Computed values

[PET-OMat-S (machine-learned potential)] ordered In0.5Al0.5As0.25Sb0.75 (P1), neutral antisite Sb on the As sublattice, 32-atom cell, from the pure elements: formation energy E_f = 0.30 eV
[GGA-PBEsol] Zr5In3 (P63/mcm), neutral In vacancy, 32-atom cell, In-rich: formation energy E_f = 2.66 eV
[WC] Sc3In2AlN6 (Pm), neutral N vacancy (site 6 of 6), 48-atom cell, from the pure elements (remark: doubtful: it includes the strain energy of another functional's geometry): formation energy E_f = 1.98 eV
[HSE] KMg4Sb3 (P4/mmm), neutral Sb vacancy (8-fold site), 32-atom cell, from the pure elements (remark: doubtful: it includes the strain energy of another functional's geometry): formation energy E_f = 3.40 eV
[GGA-PBEsol] Ge2O3, neutral Ge vacancy (3-fold site) in a sheet, 30-atom cell, Ge-rich: formation energy E_f = 3.12 eV
[r²SCAN+rVV10] Ba2CrNbO6 (Fm-3m), neutral O vacancy, 40-atom cell, from the pure elements (remark: not the ground state): formation energy E_f = 6.07 eV
[GGA-PBEsol] FeRh4 (I4/mmm), neutral N in an interstitial position, 25-atom cell, Rh-rich (remark: not the ground state): formation energy E_f = 0.21 eV
[GGA-PBEsol] SrY4Se5 (R-3m), neutral Y vacancy (site 1 of 2), 30-atom cell, from the pure elements: formation energy E_f = 1.16 eV